First-principles data

DFT (PBEsol) predicts that brownmillerite Ba2In2O5 has an effective mass of electrons of 0.25 m₀.
DFT (PBE) predicts that trigonal hafnium molybdenum nitride (HfMoN2) (space group P-3m1, #164) ((0001)-plane biaxial strain: -4.5%) has a relative change in the (0001) interplanar spacing of 2.210 %.
DFT (PBEsol) gives tetragonal intermetallic LaMnZn2 (space group P4/mmm, #123) (opposite spins on successive (001) layers) a magnetization M of 0.00 μ_B/atom.
PET-OMAD-S+D3(BJ) (machine-learned potential) predicts that rhombohedral lithium hafnium oxide (Li8HfO6) (space group R-3, #148) (+2.4% (11-20) biaxial strain, out-of-plane dimension fixed) has an E_strain of 7.387 meV atom⁻¹ and an average in-plane stress (σxx + σyy)/2 (tensile > 0) of 5.596 GPa.
DFT (PBEsol) gives orthorhombic intermetallic ScZrVMn (space group Pmmm, #47) (remark: not the ground state) a formation enthalpy of 0.19 eV atom⁻¹.
DFT (PBEsol) gives Sc2LuAlO6 (space group P-6m2) an atomic volume of 11.9 Å^3/atom.
PET-OMat-S (machine-learned potential) gives orthorhombic intermetallic V3Mn (space group Cmmm, #65) a lowest Γ-point phonon frequency excluding acoustic modes (imaginary reported as negative) of 128.2 cm-1.
DFT (PBEsol) gives Ti2V2Mn2FeCo (space group P4mm) (+1% uniaxial strain along [001]) a density of states within about 0.2 eV of the Fermi energy of 0.633 states/eV per atom, a spin polarization near the Fermi level of 29.10 %, a largest atomic spin magnetic moment of 0.566 Bohr magnetons, an E_strain of 1.111 meV atom⁻¹ and a σ (uniaxial, tension positive) of 3.162 GPa.
PET-OMAD-S (machine-learned potential) predicts that monoclinic ordered Ga0.5In1.5O3 (space group Cm, #8) ((001)-plane biaxial strain: +2.4%) has an atomic volume of 12.6 Å^3/atom.
DFT (PBEsol) predicts that a free-standing 2D crystal of Sc5SbSe9 (remark: doubtful) has an electron affinity of 4.66 eV.
HSE06@PBE predicts that orthorhombic HfSiO4 (space group Cmmm, #65) has a calculated direct band gap of 3.735 eV.
DFT (PBE) predicts that monoclinic Fe2BSb (space group P21, #4) has a min. Fe–1NN distance of 1.981 angstrom and a largest Fe–ligand distance in the first coordination shell of 2.175 angstrom.